Computed values

crystal; symmetry; case; method; surface energy γ̄ (mean of top and bottom surfaces) [J/m²]; mean tensile surface stress τ (in-plane average) [N/m]
Mg2Rh5GeB2; P4/mbm; (100) surface, ending in B over Rh and, on the other side, ending in Mg over Rh; DFT-r2SCAN; 2.04; 1.4
Sn4Ir4Sr3; I-43m, #217; (110) face, outermost layer SrIr2Sn2, subsurface Ir and, on the other side, outermost layer Ir, subsurface Sn; DFT-r2SCAN; 1.13; 0.8
Ir3BiBa2O12; C2/m, #12; (001) face, outermost layer O, subsurface Ir and, on the other side, outermost layer Ba, subsurface 2 O; DFT-r2SCAN; 0.78; -1.7
AuSrSi3; I4mm, #107; (001) face, outermost layer a half layer of Sr, subsurface Si and, on the other side, outermost layer a half layer of Sr, subsurface Au; DFT-r2SCAN; 1.09; 0.0